Computed values

Crystal & Theory & Calculated minimum vertical gap between the valence and conduction bands [eV] & measured \\
\hline
orthorhombic dibismuth triselenide & r2SCAN+D4 & 1.29 & Bi2Se3 (tetradymite, R-3m): band gap 0.27 eV (298 K) \\